Simulation summary

We ran HSE06 on K6H3ClF2 (space group C2/m) and found that its theoretical band gap is 4.64 eV.
When the 99Ru Mössbauer spectrum of Mg3RuO6 (space group R-3) is calculated with r²SCAN, the site-averaged isomer shift δIS (rel. to Ru metal) is 0.36 mm/s.
When Ce2Fe12Co5 (space group R-3m) is calculated with r²SCAN, the avg. Bader vol. (Ce) is 19.0 Å^3, the avg. Bader vol. (Fe) is 13.1 Å^3 and the avg. Bader vol. (Co) is 12.7 Å^3.
When C12H38CuO14S8 (space group P-1) is calculated with r2SCAN+rVV10, the volume is 9.5 Å³ per atom.
When C10H11NO4 (space group P-1) is calculated with r2SCAN+rVV10, the ΔEf is -0.25 eV per atom.
We ran r²SCAN on MnRuRhSi (space group F-43m) (remark: metallic, and in good metals electrons carry most of the heat) and found that its B/G is 2.07, its longitudinal sound velocity is 6.55 km/s, its shear wave velocity is 3.55 km/s, its average sound velocity is 3.96 km/s, its T_Debye is 502 K and its amorphous limit of the lattice thermal conductivity is 1.4 W m⁻¹ K⁻¹.
When MgRuGe2 (space group Cmcm) is calculated with r²SCAN, the density of states at the Fermi level is 0.24 per eV per atom.
We ran r²SCAN on Ho6Ni2Ga (space group Immm) and found that its 11 component of the elastic stiffness tensor in Voigt notation is 92.9 GPa, its 12 component of the elastic stiffness tensor in Voigt notation is 42.2 GPa, its 13 component of the elastic stiffness tensor in Voigt notation is 57.0 GPa, its 22 component of the elastic stiffness tensor in Voigt notation is 103 GPa, its 23 component of the elastic stiffness tensor in Voigt notation is 38.6 GPa and its 33 component of the elastic stiffness tensor in Voigt notation is 102 GPa.
We ran r2SCAN+rVV10 on C10H10ClNO (space group P21) and found that its Vzz at the O nucleus is 15.1 ×10²¹ V/m², its O-site field-gradient asymmetry parameter is 0.42, its modulus of the oxygen nuclear quadrupole coupling e²Qq/h is 9.34 MHz, its highest NQR transition frequency for O is 2.71 MHz, its Vzz at the N nucleus is -2.74 ×10²¹ V/m² and its N-site field-gradient asymmetry parameter is 0.50.
When MgPtZn3 (space group Cmcm) is calculated with r²SCAN, the avg. Bader vol. (Mg) is 7.3 Å^3, the avg. Bader vol. (Pt) is 24.9 Å^3 and the avg. Bader vol. (Zn) is 16.2 Å^3.
We ran r2SCAN+U+rVV10 on Sr2CuO2Br2 (space group I4/mmm) and found that its ΔEf is -2.25 eV per atom.
When Ra2InSbO6 (space group Fm-3m) is calculated with r²SCAN, the CBM effective mass is 0.18 mₑ.
We ran r2SCAN+U on MgCoSi2O6 (space group Pbca) and found that its total magnetic moment per atom is 0.00 μB/atom.
When AgNp4O12 (space group P-1) is calculated with r²SCAN, the total spin magnetization with SOC is 0.91 μB per formula unit.
We ran r2SCAN+rVV10 on GdScBr6 (space group C2) and found that its site-projected magnetic moment of Gd is 6.97 Bohr magnetons.
We ran r²SCAN on Na2S5 (space group Pnma) and found that its B/G is 1.84, its longitudinal sound velocity is 4.02 km/s, its shear wave velocity is 2.25 km/s, its average sound velocity is 2.51 km/s, its T_Debye is 262 K and its amorphous limit of the lattice thermal conductivity is 0.58 W m⁻¹ K⁻¹.
When Cs2PoS2 (space group Cmc21) is calculated with r2SCAN+rVV10, the avg. Bader vol. (Cs) is 37.2 Å^3, the avg. Bader vol. (Po) is 35.9 Å^3 and the avg. Bader vol. (S) is 33.0 Å^3.
We ran r²SCAN on Ti3IrAl2C (space group Fd-3m) (remark: metallic, and in good metals electrons carry most of the heat) and found that its B/G is 1.64, its longitudinal sound velocity is 7.06 km/s, its shear wave velocity is 4.10 km/s, its average sound velocity is 4.55 km/s, its T_Debye is 564 K and its amorphous limit of the lattice thermal conductivity is 1.5 W m⁻¹ K⁻¹.
We ran r²SCAN on CsTlSbF5 (space group Cmcm) and found that its shortest Sb–F bond length is 1.95 angstrom, its shortest Tl–F bond length is 2.86 angstrom and its shortest Cs–F bond length is 2.93 angstrom.
We ran r2SCAN+U on Sc3MoO7 (space group C2221) and found that its total magnetic moment per atom is 0.09 μB/atom.
When Ba2GaTeSe5 (space group Cmc21) is calculated with r2SCAN+rVV10, the ρ is 5.42 g/cm3.
We ran r²SCAN on IrPtAl2 (space group P4/mmm) and found that its avg. Bader vol. (Pt) is 23.1 Å^3, its avg. Bader vol. (Ir) is 23.6 Å^3 and its avg. Bader vol. (Al) is 4.5 Å^3.
When KHg2AlS4 (space group I222) is calculated with r2SCAN+rVV10 shifted to the HSE06 gap, the long-wavelength refractive index is 2.29, the high-frequency dielectric constant is 5.24, the refractive index n (λ = 589 nm) is 2.42, the Δn(λ → ∞) is 0.365, the birefringence at 589 nm is 0.430 and the lowest photon energy with direct absorption coefficient α_dir ≥ 1 μm⁻¹ is 3.11 eV.
We ran r²SCAN on Zr4PdSn (space group P4/mcc) and found that its theoretical electronic band gap Eg with SOC included is 0.00 eV.
We ran r2SCAN shifted to the HSE06 gap on NaSr2YF8 (space group I-4m2) and found that its long-wavelength refractive index is 1.46, its high-frequency dielectric constant is 2.12, its refractive index n (λ = 589 nm) is 1.46, its Δn(λ → ∞) is 0.002, its birefringence at 589 nm is 0.002 and its constringence is 100.
When Mo3SeCl7 (space group Cm) is calculated with r2SCAN+U+rVV10, the effective mass of holes in the b direction is 20 mₑ and the hole mass 3° off the c-axis is 39 mₑ.
When Ti2PdPtCu2In2 (space group P-4m2) is calculated with r²SCAN, the R at λ = 450 nm is 42 %, the R at λ = 550 nm is 42 %, the R at λ = 633 nm is 44 % and the R at λ = 650 nm is 45 %.
When K2NpPuS4 (space group P2/m) is calculated with r2SCAN+rVV10, the shortest Np–S bond length is 2.82 angstrom, the shortest Pu–S bond length is 2.82 angstrom and the shortest K–S bond length is 3.19 angstrom.
When In (space group Fddd) is calculated with r²SCAN, the density of states at the Fermi level is 0.41 per eV per atom.
We ran r2SCAN with spin–orbit coupling on Cs2CuAuBr2Cl4 (space group I4/mmm) and found that its r2SCAN Eg w/ SOC is 0.41 eV.
We ran r²SCAN on Ni3CuGa2 (space group P4/mmm) and found that its bare plasma frequency ωpl is 5.95 eV, its root mean square (RMS) electron velocity on the Fermi surface is 5.92 ×10⁵ m/s, its resistivity–mean free path product (ρλ) is 8.86 ×10⁻¹⁶ Ω m², its lowest free-carrier plasma energy is 4.62 eV, its maximum plasma frequency is 6.51 eV and its ρλ along the most favorable axis is 7.36 ×10⁻¹⁶ Ω m².
When HfTiPd4Zn2 (space group P4/mmm) is calculated with r²SCAN, the ΔEf is -0.64 eV per atom.